Calculated properties

Sc2ZnPb [P4/mmm]
functional: GGA-PBEsol
length of lattice vector a: 3.467 Å
length of lattice vector c: 6.827 Å
crystal density: 7.337 g/cm3
mean NN distance: 2.946 Å
minimum interatomic distance: 2.901 Å

wurtzite indium monoarsenide, point defect Si_In, 25% Si doping
functional: GGA-PBEsol
length of lattice vector a: 4.282 Å
length of lattice vector c: 6.716 Å
⟨dNN⟩ (dopant site, 4-fold coordination): 2.485 Å
atomic volume change ΔΩ/Ω0: -5.398 %